Simulation summary

Within PBEsol+SOC, RuCuAl2(110) [P4/mmm] (10.7 Å film) is found to have a calculated band gap Eg of 0.00 eV. Sn2SiGeO8 [Immm] was studied in GGA-PBE, where its calculated band gap Eg equals 1.54 eV. Measurements on bulk Si3N4 (amorphous) find a band gap of 5.0 eV (298 K). beta-Si3N4(0001) (7.3 Å film) was studied in HSE, where its calculated band gap Eg equals 3.26 eV. Experimentally, GaP0.8As0.2 (alloy, F-43m) has a band gap of 2.06 eV (polycrystal, indirect, photovoltaic and luminescence). Within HSE06@PBE, ordered GaP0.8As0.2 [Cm] is found to have a calculated band gap Eg of 2.15 eV.